Simulation summary

| Crystal | Space group | Functional | Vox vs. Li [V] | Reduction potential vs. Li [V] | First-step Li extraction capacity [mAh/g] | Specific capacity for the first step of reduction by lithium [mAh/g] | ESW width vs Li [V] |
|---|---|---|---|---|---|---|---|
| monoclinic Li2TiO3 | C2/m, no. 12 | r²SCAN | 3.62 | 0.32 | 488 | 81 | 3.31 |